{"formula": "CuInS2", "sg": "P3m1, No. 156", "xc": "r²SCAN", "number of electrons in occupied 3d states per Cu atom": 9.7, "centre of gravity of the occupied Cu 3d states with respect to the Fermi energy [eV]": -2.18, "number of electrons in occupied 5s states per In atom": 1.0, "centre of gravity of the occupied In 5s states with respect to the Fermi energy [eV]": -7.83, "number of electrons in occupied 5p states per In atom": 1.5, "number of electrons in occupied 3p states per S atom": 4.7}
{"formula": "Ca12Zn5In", "sg": "Immm, No. 71", "xc": "r²SCAN", "modulus of elasticity in shear [GPa]": 15.6, "elastic modulus (E) [GPa]": 39.1, "ν": 0.25, "volumetric mass density [g/cc]": 2.74, "inverse volume compressibility [GPa]": 26.2, "universal anisotropy factor A_U": 0.25}